Calculated properties

atomic H coadsorbed with 2.0 preadsorbed CH2CHCHCH2 per nm² on Ru(0001), 1.02 nm² cell | rev-vdW-DF2 | shortest H–Ru bond length between adsorbate and surface 1.90 Å
clean RuAl(110) with adsorbed B2H6, coverage 1.00 per nm², intact | vdW-DF2 (remark: at best metastable, as a reacted form is lower in r2SCAN+rVV10) | shortest bond from adsorbate H to surface Ru 1.96 Å